| formula | case | method | remark | nearest surface Ni distance from adsorbate Si [Å] | shortest bond between an Si atom of the adsorbate and an Si atom of the surface [Å] | nearest surface Ni distance from adsorbate H [Å] | length of the longest Si-H bond within the adsorbed species [Å] | d_max(Si-Si) within the adsorbate [Å] |
|---|---|---|---|---|---|---|---|---|
| Si3H8 adsorbed on a silicon-terminated NiSi2(111) slab precovered with 15.6 nickel atoms per nm² | supercell area of 1.15 nm² | rev-vdW-DF2 | an adsorbate has partly split; it may split as it lands | 2.31 | 2.67 | 1.52 | 1.83 | 2.90 |